Computed values

* CuSiPSe (R3m), (11-20) surface: RPBE RPBE-calculated adsorption energy E_ads for CO -0.37 eV, RPBE-calculated adsorption energy E_ads for COOH -0.43 eV, ΔE_CO* − ΔE_COOH* calculated with RPBE 0.06 eV
* BiRuO5 (P1): r2SCAN+rVV10 formation energy from the elements -0.92 eV per atom
* ScGa7N8 (Cm), interstitial Ca: the study of a defect (r2SCAN, against HSE06's band edges) E_form (mid-gap Fermi level, growth conditions favoring the defect) 4.52 eV, formation energy of the interstitial with the Fermi level at midgap, referenced to the pure element 3.25 eV
* BiTaO4 (Pnna), neutral O vacancy: r2SCAN net magnetic moment of the vacancy supercell relative to the pristine supercell 0.00 μ_B
* cubic Zr7OsPd16Ga8 (Fm-3m, #225): r2SCAN formation energy from the elements -0.63 eV per atom
* cubic Hf2OsIr (Fm-3m, #225), (211) face: r2SCAN+rVV10 E_surf 2.45 J/m2
* B2 TmIr, (111) face: r2SCAN E_surf 1.92 J/m2
* Ag2HgGeTe2S2 (C2): r2SCAN D_calc 6.10 g/cm3, energy relative to competing phases 54 meV/atom, atomization energy per atom 2.75 eV per atom
* tetragonal Ag2CdSiTe4 (I-42m, #121): r2SCAN+rVV10 D_calc 5.81 g/cm3, energy relative to competing phases 13 meV/atom, atomization energy per atom 2.99 eV per atom
* cubic IrAsSe (P2_13, #198): r2SCAN ε∞ (r2SCAN) 15.04
* orthorhombic Sc6Ru5 (Immm, #71): r2SCAN D_calc 6.62 g/cm3, energy relative to competing phases 67 meV/atom, atomization energy per atom 5.56 eV per atom, DOS(EF) 0.60 per eV per atom
* monoclinic La3Mg3Ru2 (C2/m, #12): r2SCAN magnetic moment per atom 0.00 μB per atom
* tetragonal CdBeS2 (I-42d, #122): HSE06+D3 formation energy from the elements -0.95 eV per atom
* triclinic ordered SrHf0.75Ti0.25O3 (P-1, #2): the study of doping limits (r2SCAN, against HSE06's band edges) VBM-referenced Fermi energy at the hole-doping limit 1.27 eV
* tetragonal ordered Hg0.25Zn0.75S (I-42m, #121): r2SCAN+rVV10 D_calc 5.26 g/cm3, energy relative to competing phases 19 meV/atom, atomization energy per atom 3.02 eV per atom
* hexagonal Al5C3N (P6_3mc, #186): HSE06 magnetic moment per atom 0.00 μB per atom